Calculated properties

Formula, Case, Theory, Remark, "log10 θ_eq of the intact molecule at 250 °C, neglecting reactions"
clean W(110) surface, "dichlorobis(cyclopentadienyl)hafnium adsorbed on a full inhibitor layer of acetic acid (bound by AcOH → C2H3O2* + ½ H2; 7.4 per nm²), at a gas pressure of 10 Pa, in a 1.48 nm² simulation cell", transition-state theory on r²SCAN+rVV10, not checked against measurements; with estimated vibrations, -9.4
bare TiN(100), "tricarbonyl(trimethylenemethane)ruthenium adsorbed on a full inhibitor layer of 1-hexyne (bound by BuCCH → C6H9* + ½ H2; 5.6 per nm²), less one molecule per cell,, 1.78 nm² cell, gas at 10 Pa", transition-state theory on rev-vdW-DF2//r²SCAN+rVV10, not checked against measurements; with estimated vibrations, -10.0
"methylated amorphous SiO2 (a model of SiOCH), with 2.8 Si-CH3 and 1.4 OH per nm²", "1,3-diisopropylimidazol-2-ylidene adsorbed, 1.45 nm² cell, gas at 10 Pa", transition-state theory on r²SCAN+rVV10, not checked against measurements; one patch of a glass that a learned potential made; the slab may have a lower form, -6.6
a-HfO2 slab with 6.7 surface OH per nm², "bis(ethylcyclopentadienyl)ruthenium adsorbed, at a gas pressure of 10 Pa, in a 1.19 nm² simulation cell", transition-state theory on ωB97M-V//r²SCAN+rVV10, not checked against measurements; crowded by its periodic images; one patch of a glass that a learned potential made, -0.3
amorphous Si3N4 surface with 4.3 NH2 nm⁻² and 4.3 NH nm⁻², "methoxo(methyl)bis(methylcyclopentadienyl)hafnium adsorbed on a full inhibitor layer of acetylacetone (enol) (bound by Hacac + NH2* → C5H7O2* + NH3; 3.4 per nm²), less one molecule per cell,, at a gas pressure of 10 Pa, in a 1.16 nm² simulation cell", transition-state theory on HSE06-D3(BJ)//r²SCAN+rVV10, not checked against measurements; one patch of a glass that a learned potential made; the slab has a lower form; with estimated vibrations, -6.7
"disordered RuO2 layer on Ru(0001), with 3.8 OH per nm² (a model of ruthenium's native oxide)", "HfCl4 adsorbed on a full inhibitor layer of aniline (bound by aniline + OH* → C6H6N* + H2O; 3.8 per nm²), less one molecule per cell,, 1.57 nm² cell, gas at 10 Pa", transition-state theory on rev-vdW-DF2//r²SCAN+rVV10, not checked against measurements; its electronic state is in doubt; one patch of a glass that a learned potential made; with estimated vibrations, -4.0
clean Ru(0001) surface, "(cyclopentadienyl)trimethoxohafnium adsorbed on a full inhibitor layer of acetylacetone (enol) (bound by Hacac → C5H7O2* + ½ H2; 2.5 per nm²), at a gas pressure of 10 Pa, in a 1.57 nm² simulation cell", transition-state theory on r²SCAN+rVV10, not checked against measurements; with estimated vibrations, -6.6
wurtzite CoO(0001) with 5.7 bridging OH per nm² (a model of native cobalt oxide), "(cyclopentadienyl)trimethoxohafnium adsorbed, at a gas pressure of 10 Pa, in a 1.40 nm² simulation cell", transition-state theory on r²SCAN+rVV10, not checked against measurements; includes a rearrangement of the surface, 0.0